r2SCAN with HSE06 band edges predicts that Mg on Ag's site in Ag2MgSnS4 in I-4 (site 2a at 0 0 0) (remark: further charges may be stable) has a no. of unpaired electrons for defect charge +1 of 0.00 and a no. of unpaired electrons for defect charge 0 of 1.

r2SCAN with HSE06 band edges gives a magnesium vacancy (VMg) in TiMg3SrN4 in I4_1/a (site 16f at 0.02 0.41 0.56) a no. of unpaired electrons for defect charge -1 of 1 and a no. of unpaired electrons for defect charge -2 of 0.00.

r2SCAN+rVV10 with HSE06 band edges gives arsenic replacing sulfur (AsS) in PtP2S6 in C2 (site 4c at 0.24 0.16 0.24) a no. of unpaired electrons for defect charge +1 of 0.00, a no. of unpaired electrons for defect charge 0 of 1, a no. of unpaired electrons for defect charge -1 of 0.00 and a no. of unpaired electrons for defect charge -3 of 0.00.

r2SCAN with HSE06 band edges predicts that a titanium antisite on the lutetium site (TiLu) in Ti4Lu2O11 in C2/c (remark: further charges may be stable) has a no. of unpaired electrons for defect charge +1 of 0.00, a no. of unpaired electrons for defect charge 0 of 1, a no. of unpaired electrons for defect charge -1 of 2 and a no. of unpaired electrons for defect charge -2 of 3.

r2SCAN+rVV10 with HSE06 band edges predicts that a rhenium vacancy (VRe) in Re3TlSe4Cl2 in P-1 (site 2i at 0.28 0.42 0.02) has a no. of unpaired electrons for defect charge -1 of 0.00 and a no. of unpaired electrons for defect charge -2 of 1.

r2SCAN+rVV10 with HSE06 band edges predicts that a cesium vacancy (VCs) in C6H4CsNO3 in P2_1/c (remark: further charges may be stable) has a no. of unpaired electrons for defect charge 0 of 1 and a no. of unpaired electrons for defect charge -1 of 0.00.

r2SCAN with HSE06 band edges predicts that carbon replacing arsenic (CAs) in MgAs2 in I4_122 has a no. of unpaired electrons for defect charge +1 of 0.00, a no. of unpaired electrons for defect charge 0 of 1 and a no. of unpaired electrons for defect charge -1 of 0.00.

r2SCAN with HSE06 band edges predicts that a tin antisite on the barium site (SnBa) in SnBaSi3O9 in P-6c2 (remark: further charges may be stable) has a no. of unpaired electrons for defect charge 0 of 0.00 and a no. of unpaired electrons for defect charge -1 of 1.

r2SCAN with HSE06 band edges gives a platinum vacancy (VPt) in PtSi3As2 in P1 (site 1a at 0 0 0) a no. of unpaired electrons for defect charge 0 of 0.00 and a no. of unpaired electrons for defect charge -1 of 1.

r2SCAN+rVV10 with HSE06 band edges gives thallium replacing lead (TlPb) in lead bromide iodide in Pnma a no. of unpaired electrons for defect charge +1 of 0.00, a no. of unpaired electrons for defect charge 0 of 1 and a no. of unpaired electrons for defect charge -1 of 0.00.

r2SCAN+rVV10 with HSE06 band edges predicts that nitrogen replacing selenium (NSe) in Ge2SeS in P2_1/m has a no. of unpaired electrons for defect charge 0 of 1 and a no. of unpaired electrons for defect charge -1 of 0.00.

r2SCAN with HSE06 band edges predicts that a zirconium self-interstitial (Zr_i) in ZrSr2O4 in Pbam (remark: further charges may be stable) has a no. of unpaired electrons for defect charge +4 of 0.00, a no. of unpaired electrons for defect charge +3 of 1, a no. of unpaired electrons for defect charge +2 of 0.00, a no. of unpaired electrons for defect charge +1 of 1 and a no. of unpaired electrons for defect charge 0 of 2.

r2SCAN with HSE06 band edges gives lithium replacing zinc (LiZn) in zinc tungstate in P2/c a no. of unpaired electrons for defect charge +1 of 0.00, a no. of unpaired electrons for defect charge 0 of 1 and a no. of unpaired electrons for defect charge -1 of 0.00.

r2SCAN with HSE06 band edges predicts that vanadium replacing strontium in SrBa3O4 in Cmmm has a no. of unpaired electrons for defect charge +3 of 0.00, a no. of unpaired electrons for defect charge +2 of 1 and a no. of unpaired electrons for defect charge 0 of 3.

r2SCAN+rVV10 with HSE06 band edges predicts that an oxygen vacancy (Vac_O) in vanadium(V) oxide in C2/m (site 4i at 0.15 0 0.48) (remark: further charges may be stable) has a no. of unpaired electrons for defect charge +2 of 0.00 and a no. of unpaired electrons for defect charge +1 of 1.

r2SCAN with HSE06 band edges gives H on C's site in 4H-SiC in P63mc (site 2a at 0 0 0.19) (remark: further charges may be stable) a no. of unpaired electrons for defect charge +3 of 0.00, a no. of unpaired electrons for defect charge +1 of 0.00, a no. of unpaired electrons for defect charge 0 of 1 and a no. of unpaired electrons for defect charge -1 of 0.00.

r2SCAN with HSE06 band edges predicts that chlorine replacing oxygen (ClO) in scheelite-type strontium tungstate has a no. of unpaired electrons for defect charge +1 of 0.00 and a no. of unpaired electrons for defect charge 0 of 1.

r2SCAN+rVV10 with HSE06 band edges gives Li on Ca's site in Ca3AsCl3 in Pm-3m (remark: further charges may be stable) a no. of unpaired electrons for defect charge 0 of 1 and a no. of unpaired electrons for defect charge -1 of 0.00.

r2SCAN+rVV10 with HSE06 band edges gives La on Mg's site in LaMg3Bi3 in R-3 a no. of unpaired electrons for defect charge +1 of 0.00 and a no. of unpaired electrons for defect charge 0 of 1.

r2SCAN with HSE06 band edges gives a cadmium vacancy (VCd) in PtCdGeO5 in C2/c (remark: further charges may be stable) a no. of unpaired electrons for defect charge -1 of 1 and a no. of unpaired electrons for defect charge -2 of 0.00.

r2SCAN with HSE06 band edges predicts that nitrogen replacing oxygen (NO) in BiBa2SbO6 in C2/m (site 8j at 0.03 0.27 0.3) has a no. of unpaired electrons for defect charge +1 of 0.00, a no. of unpaired electrons for defect charge 0 of 1 and a no. of unpaired electrons for defect charge -1 of 0.00.

r2SCAN with HSE06 band edges predicts that magnesium replacing copper (MgCu) in Cu3PSe2S2 in Pmn2_1 (site 2a at 0 0.17 0) has a no. of unpaired electrons for defect charge +1 of 0.00 and a no. of unpaired electrons for defect charge 0 of 1.

r2SCAN with HSE06 band edges predicts that a tantalum antisite on the bismuth site (TaBi) in bismuth tantalate in Pnna has a no. of unpaired electrons for defect charge +2 of 0.00, a no. of unpaired electrons for defect charge 0 of 0.00, a no. of unpaired electrons for defect charge -1 of 1 and a no. of unpaired electrons for defect charge -2 of 0.00.

r2SCAN with HSE06 band edges predicts that a vanadium self-interstitial in tetragonal zircon BVO (remark: further charges may be stable) has a no. of unpaired electrons for defect charge +5 of 0.00, a no. of unpaired electrons for defect charge +4 of 1, a no. of unpaired electrons for defect charge +3 of 2, a no. of unpaired electrons for defect charge +2 of 3 and a no. of unpaired electrons for defect charge +1 of 2.